compound & space group & system & method & remark & result \\
\hline
trigonal ZrSn$_{2}$S$_{2}$Se$_{4}$ & No. 156 & ε_[0001] = +1.2%, uniaxial & HSEsol & - & calculated smallest direct gap 1.565 eV \\
cubic TaFeAuAl & No. 216 & - & DFT-PBEsol & not the ground state & lowest optical phonon at the zone centre (negative if imaginary) 126.0 cm⁻¹ \\